DFT results

formula  space group  method  result
h-ScRuSi  -  phonons alone in r2SCAN, at 300 K  electron mean free path λ at room temperature (r2SCAN) 4.1 nm
Y2C2HCl  Cm  r²SCAN  magnetization M 0.0 μB per atom